* (110)-oriented anti-Ruddlesden-Popper Sr4P2O surface, terminated by half a plane of Sr, with Sr2P2O beneath, from the bulk band edges: DFT-HSE06 E_vac − E_CBM 0.4 eV
* (11-20)-oriented BaAlSiH surface [P3m1, No. 156], BaAlSiH-terminated, with BaAlSiH beneath, from the bulk band edges: DFT-HSE06 E_vac − E_CBM 2.8 eV